r2SCAN+SOC predicts that Ir<sub>4</sub>Si<sub>5</sub> (space group P2<sub>1</sub>/m) has a DOS within ~0.4 eV of E<sub>F</sub> of 0.172 states/eV per atom.

GGA-PBEsol gives MoPd<sub>12</sub> (space group Im-3) a DOS within ~0.4 eV of E<sub>F</sub> of 1.172 states/eV per atom.

HSE predicts that TaSiC2 (space group R3m) has a DOS within ~0.4 eV of E<sub>F</sub> of 0.230 states/eV per atom.

OFR2 predicts that Zr4IrGa (space group P4/mcc) has a DOS within ~0.4 eV of E<sub>F</sub> of 1.206 states/eV per atom.

optB88-vdW predicts that CaLaAg<sub>4</sub>Si<sub>4</sub> (space group P4/mmm) has a DOS within ~0.4 eV of E<sub>F</sub> of 0.287 states/eV per atom.

LDA gives Ti<sub>2</sub>TaZn<sub>6</sub> (space group P6/mmm) a DOS within ~0.4 eV of E<sub>F</sub> of 0.707 states/eV per atom.

EV93 gives GdCu5 (space group F-43m) a DOS within ~0.4 eV of E<sub>F</sub> of 0.477 states/eV per atom, a spin polarisation near the Fermi level of -7.87 % and a maximum spin magnetic moment on a single atom of 6.805 Bohr magnetons.

TM gives Be at the Fe position (Be<sub>Fe</sub>) in Fe<sub>2</sub>O<sub>3</sub> (space group R-3c) (25% Be) a DOS within ~0.4 eV of E<sub>F</sub> of 0.368 states/eV per atom, a spin polarisation near the Fermi level of -95.34 %, a net spin magnetic moment per cell of 4 Bohr magnetons and a maximum spin magnetic moment on a single atom of 1.297 Bohr magnetons.

LDA predicts that B at the C position (B<sub>C</sub>) (next to 4 Si) in ordered Ge<sub>0.5</sub>SiSn<sub>0.5</sub>C (space group Pmm2) (1 in 8) has a DOS within ~0.4 eV of E<sub>F</sub> of 0.159 states/eV per atom.

GGA-PBEsol predicts that Y8C2Bi3Sb (space group Amm2) has a DOS within ~0.4 eV of E<sub>F</sub> of 0.694 states/eV per atom and an energy relative to the composition-weighted average of Y<sub>4</sub>CSb<sub>2</sub> and Y<sub>4</sub>CBi<sub>2</sub> in their I4/mmm forms of 1.246 meV per atom.

mBEEF predicts that Ru substituting for Mo in ZrMo2N3 (space group P63/mcm) (1 in 12) has a DOS within ~0.4 eV of E<sub>F</sub> of 0.457 states/eV per atom.

r²SCAN predicts that a neutral Co-on-Ge antisite in LaCoIrGe2 (space group I-4m2) (25-atom cell) (remark: doubtful) has a DOS within ~0.4 eV of E<sub>F</sub> of 0.577 states/eV per atom, a spin polarisation near the Fermi level of -9.04 %, a net spin magnetic moment per cell of 2.38 Bohr magnetons and a maximum spin magnetic moment on a single atom of 1.978 Bohr magnetons.

r2SCAN-L gives Ni substituting for V in SrVO2H (space group P4/mmm) (1 in 8) a DOS within ~0.4 eV of E<sub>F</sub> of 0.332 states/eV per atom, a spin polarisation near the Fermi level of 77.48 %, a net spin magnetic moment per cell of 14.84 Bohr magnetons and a maximum spin magnetic moment on a single atom of 1.731 Bohr magnetons.

GGA-PBEsol gives Y at the Ca position (Y<sub>Ca</sub>) in CaAgGe<sub>2</sub> (space group Pnma) (1 in 8) a DOS within ~0.4 eV of E<sub>F</sub> of 0.271 states/eV per atom.

LDA predicts that Mg<sub>4</sub>RhNi (space group P4/mmm) has a DOS within ~0.4 eV of E<sub>F</sub> of 0.413 states/eV per atom.

AM05 gives Bi at the Pb position (Bi<sub>Pb</sub>) (site 2 of 2) in LiIrPb<sub>2</sub>O<sub>6</sub> (space group R3) (1 in 8) a DOS within ~0.4 eV of E<sub>F</sub> of 0.381 states/eV per atom.

HSEsol predicts that Bi at the Re position (Bi<sub>Re</sub>) in a sheet of ZrReSe<sub>4</sub> (1 in 6) has a DOS within ~0.4 eV of E<sub>F</sub> of 0.248 states/eV per atom.

GGA-PBEsol predicts that Au at the Ni position (Au<sub>Ni</sub>) in Heusler LiNi<sub>2</sub>Ge (1 in 16) has a DOS within ~0.4 eV of E<sub>F</sub> of 0.582 states/eV per atom.

LDA gives a neutral In-on-Se antisite defect (In<sub>Se</sub>) in Zr<sub>4</sub>InC<sub>2</sub>Se (space group P-6m2) (32-atom cell) a DOS within ~0.4 eV of E<sub>F</sub> of 0.306 states/eV per atom.

vdW-DF gives a neutral Se monovacancy (V<sub>Se</sub>) (site 8 of 10) in Ta<sub>2</sub>Nb<sub>2</sub>MoSe<sub>10</sub> (space group R3m) (45-atom cell) a DOS within ~0.4 eV of E<sub>F</sub> of 0.571 states/eV per atom.

GAM predicts that LaRhSi2 (space group P21/m) has a DOS within ~0.4 eV of E<sub>F</sub> of 0.646 states/eV per atom.

N12 predicts that a neutral Ru vacancy (site 1 of 3) in Ru5Rh (space group P-6m2) (54-atom cell) has a DOS within ~0.4 eV of E<sub>F</sub> of 0.979 states/eV per atom.

r²SCAN predicts that a neutral Ca monovacancy (V<sub>Ca</sub>) in CaCuZnAl (space group R3m) (32-atom cell) has a DOS within ~0.4 eV of E<sub>F</sub> of 0.368 states/eV per atom.

GGA-PBEsol predicts that a neutral Cu-on-As antisite in SrCaCu2As2 (space group P-3m1) (24-atom cell) has a DOS within ~0.4 eV of E<sub>F</sub> of 0.265 states/eV per atom.

LDA gives Cd substituting for Al (12-fold site) in YRhAl5 (space group P4/mmm) (10% Cd) a DOS within ~0.4 eV of E<sub>F</sub> of 0.283 states/eV per atom.

HSE gives W substituting for Zr (site 3 of 5) in ScZr12Zn3 (space group P4/mmm) (1 in 24) a DOS within ~0.4 eV of E<sub>F</sub> of 0.836 states/eV per atom.

GGA-PBEsol predicts that Os<sub>2</sub>PO<sub>5</sub> (space group I4<sub>1</sub>/amd) has a DOS within ~0.4 eV of E<sub>F</sub> of 0.117 states/eV per atom.

N12 predicts that Ca at the Y position (Ca<sub>Y</sub>) in ThSi2-type YSi<sub>2</sub> (space group I4<sub>1</sub>/amd) (1 in 10) has a DOS within ~0.4 eV of E<sub>F</sub> of 0.429 states/eV per atom.

LDA predicts that the neutral B self-interstitial (B<sub>i</sub>) in CaPt<sub>3</sub>B (space group Pm) (30-atom cell) has a DOS within ~0.4 eV of E<sub>F</sub> of 0.261 states/eV per atom.

HISS predicts that Co at the Pd position (Co<sub>Pd</sub>) (site 1 of 4) in Pd<sub>13</sub>Al<sub>9</sub> (space group P-3m1) (1 in 26) has a DOS within ~0.4 eV of E<sub>F</sub> of 0.219 states/eV per atom, a spin polarisation near the Fermi level of -0.17 %, a net spin magnetic moment per cell of 2.014 Bohr magnetons and a maximum spin magnetic moment on a single atom of 2.024 Bohr magnetons.

OFR2 predicts that P substituting for C (next to 2 Ta and 4 Ti) in Ti2TaNbC4 (space group Pmmm) (1 in 16) has a DOS within ~0.4 eV of E<sub>F</sub> of 0.314 states/eV per atom.

GGA-PBEsol gives Ga at the Ge position (Ga<sub>Ge</sub>) in Sr<sub>2</sub>GeAsSb (space group P-1) (1 in 6) a DOS within ~0.4 eV of E<sub>F</sub> of 0.200 states/eV per atom.